Simulation summary

Formula	Space group	Case	Method	Remark	Result
Ti4CoNi3Si4	Pm	-	OFR2	doubtful: it includes the strain energy of another functional's geometry	energy of formation -0.84 eV per atom
ordered Sn0.1875Si0.3125Ge0.5	Pm	Ga substituting for Si (site 3 of 5), 1/10 substitution	r2SCAN meta-GGA	-	lattice constant a 7.058 Å; lattice constant b 4.061 Å; lattice constant c 13.60 Å; mean distance from the doped site to its 4 nearest neighbours 2.457 Å; change in volume per atom 0.230 %
ordered CsFeI0.5Br2.5	Cm	-	r2SCAN meta-GGA	-	net moment 0.80 μB per atom
Co5GaAl4	P4/mmm	-	DFT (PBEsol)	-	volume 11.3 Å³ per atom
Hf2O	Pnnm	-	r2SCAN meta-GGA	-	lattice constant c 3.159 Å; density 13.55 g/cm³; mean distance to the nearest neighbour 2.260 Å; mean distance from Hf to its 3 nearest neighbours 2.268 Å
ordered In0.8Ga0.2As0.2Sb0.8	R3m	neutral Sb-site vacancy (site 2 of 4), supercell of 30 atoms	HISS	-	density of states within about 0.4 eV of the Fermi level 0.092 states/eV per atom
MnGe	P6/mmm	(10-10) surface, 15.9 Å film	HISS	-	net moment 1.83 μB per atom
Ba5Zn3Cd3	P-6m2	-	PET-OMat-S (machine-learned potential)	-	bulk modulus 19 GPa
LaCrS3	Pnma	-	r2SCAN meta-GGA	-	volume 19.9 Å³ per atom
Cs2SnHg2Te4	C2/m	-	r2SCAN meta-GGA	-	theoretical band gap 0.36 eV
(0 1 0)-oriented HfIn2 surface	Cmmm	film 6.7 angstroms in thickness	DFT (PBEsol)	-	theoretical band gap 0.00 eV
zinc-blende MgSe	F-43m	Ge substituting for Mg, 1/27 substitution	r2SCAN+rVV10	-	substitution energy 3.46 eV
(1 0 0)-oriented SrIr2In2 surface	P4/nmm	film 6.7 angstroms in thickness	HSEsol	-	work function 3.71 eV
clinopyroxene MgGeO3	-	P substituting for O (site 2 of 3), 1/24 substitution	r2SCAN meta-GGA	-	net spin moment of the cell 1 μB; largest spin moment on one atom 0.380 μB
Sb4O5Br2	P21/c	neutral Br vacancy, 44-atom cell, from the pure elements	PET-OMat-S (machine-learned potential)	-	defect formation energy 1.66 eV
ordered Hf1.5Zr1.5CN2	P3m1	-	r2SCAN meta-GGA	-	density of states within about 0.4 eV of the Fermi level 0.255 states/eV per atom
LaRuAsO	P4/nmm	Zr substituting for La, doped with 25% zirconium	WC	-	density of states within about 0.4 eV of the Fermi level 0.264 states/eV per atom
PuOI	P4/nmm	freestanding sheet, 1L	SevenNet-0 (machine-learned potential)	doubtful: it includes the strain energy of another functional's geometry	energy of formation -2.39 eV per atom
(1 0 1)-oriented Zr4AuAs surface	P4/mcc	film 4.2 angstroms in thickness	r2SCAN meta-GGA	-	surface energy 1.57 J/m²
(1 0 0)-oriented ordered PbSe0.5Te0.5 surface	Pmn2_1	film 11.1 angstroms in thickness	SevenNet-l3i5 (machine-learned potential)	-	surface energy 0.30 J/m²
Hf6PtBi	Pm-3	Fe substituting for Pt, 1/4 substitution	r2SCAN+rVV10	-	density of states within about 0.4 eV of the Fermi level 0.849 states/eV per atom; spin polarisation near the Fermi level -7.90 %; net spin moment of the cell 1.601 μB; largest spin moment on one atom 2.822 μB
Mo5RuPtAl	Pmm2	neutral H interstitial defect, relative to the pure elements, supercell of 32 atoms	PET-OMat-S (machine-learned potential)	-	defect formation energy 0.52 eV
(0 0 1)-oriented KICl2 surface	C2/c	film 4.3 angstroms in thickness	sX-LDA	-	electron affinity 3.54 eV
ordered Ta0.5Nb0.5MoC	P3m1	W substituting for Ta, 1/4 substitution	HSE12s	-	density of states within about 0.4 eV of the Fermi level 0.315 states/eV per atom